Simulation summary

We ran r²SCAN on Sr substituting for K in K2CuNiF6 [I4/mmm] (1 in 6) and found that its maximum local spin moment is 1.734 Bohr magnetons. We ran HISS on Hf4VS8Se2 [No. 8] and found that its maximum local spin moment is 1.128 Bohr magnetons. We ran HSE06 on a rhombohedral La2CoMnO6(11-20) slab (8.2 Å film) and found that its maximum local spin moment is 2.844 Bohr magnetons. We ran WC on a BaRhTeO6(11-20) slab [No. 149] (10.5 Å film) and found that its maximum local spin moment is 0.001 Bohr magnetons. When vanadium replacing Hf in NaBiHf2O6 [No. 12] (1 in 6) is calculated with r²SCAN (remark: doubtful: differences from other cells or methods may come from unequal k-meshes, smearings or other settings), the maximum local spin moment is 0.768 Bohr magnetons. When BaCoTe2O8 [No. 12] is calculated with r²SCAN+rVV10, the maximum local spin moment is 2.608 Bohr magnetons. We ran r²SCAN on a neutral Sc vacancy in Sc3IrO6 [R-3] (40-atom cell) and found that its maximum local spin moment is 0.503 Bohr magnetons. When a neutral Cl-on-Cu antisite in H4CuBO4Cl [P4/n] (44-atom cell) is calculated with PBEsol+SOC, the maximum local spin moment is 0.689 Bohr magnetons and the magnitude of the largest atomic orbital magnetic moment is 0.122 Bohr magnetons. When N replacing O in LaYO3 [No. 191] (1 in 18) is calculated with LDA (remark: doubtful: differences from other cells or methods may come from unequal k-meshes, smearings or other settings), the maximum local spin moment is 0.867 Bohr magnetons. When H substituting for O (site 2 of 2) in YBiV2O8 [I-4m2] (4.17% H) is calculated with r²SCAN+D3(BJ) (remark: doubtful: differences from other cells or methods may come from unequal k-meshes, smearings or other settings), the maximum local spin moment is 0.694 Bohr magnetons. We ran PBEsol on a KNaSmNbO5(100) slab [No. 129] (8.5 Å film) and found that its maximum local spin moment is 4.994 Bohr magnetons. We ran PBE0-1/3 on a neutral In vacancy (site 5 of 5) in In5P2As3 [Cm] (30-atom cell) and found that its maximum local spin moment is 0.317 Bohr magnetons. When Ba2RuAlO6 [No. 225] is calculated with r²SCAN+D3(BJ) (remark: not the ground state), the maximum local spin moment is 1.683 Bohr magnetons. When vanadium replacing Mo (site 3 of 3) in a sheet of ordered W0.4Mo0.6S0.4Se1.6 (1 in 6) is calculated with SCAN+rVV10, the maximum local spin moment is 0.463 Bohr magnetons. When a SrCrF6(11-20) slab [No. 166] (10.7 Å film) is calculated with HSE06 (remark: doubtful), the maximum local spin moment is 1.954 Bohr magnetons. We ran LDA on Bi replacing Mo in MoO3-II [No. 11] (12.5% Bi) (remark: doubtful: differences from other cells or methods may come from unequal k-meshes, smearings or other settings) and found that its maximum local spin moment is 0.466 Bohr magnetons. We ran r²SCAN on a neutral Ba vacancy (15-fold site) in Ba2YB2O6Cl [P21/m] (48-atom cell) and found that its maximum local spin moment is 0.307 Bohr magnetons. When Co replacing W in 2H-WS2 (1 in 8) is calculated with HSE06+D3(BJ), the maximum local spin moment is 2.118 Bohr magnetons. When a NdTlS2(11-20) slab [No. 166] (4.1 Å film) is calculated with PBEsol, the maximum local spin moment is 3.016 Bohr magnetons. We ran SCAN+rVV10 on a nanosheet of MnS2 [No. 164] (3 layers) and found that its maximum local spin moment is 3.141 Bohr magnetons. We ran PBEsol on Ru replacing Ge in rutile GeO2 (1 in 8) (remark: doubtful: two programs disagree under PBEsol) and found that its maximum local spin moment is 1.144 Bohr magnetons. We ran HISS on a LaCu2F6(110) slab [No. 12] (7.4 Å film) and found that its maximum local spin moment is 0.819 Bohr magnetons. When a TaNb2VN4(11-20) slab [No. 187] (5.8 Å film) is calculated with HSE06, the maximum local spin moment is 1.542 Bohr magnetons. We ran PBEsol on NiTi2O5 [No. 63] and found that its maximum local spin moment is 1.509 Bohr magnetons.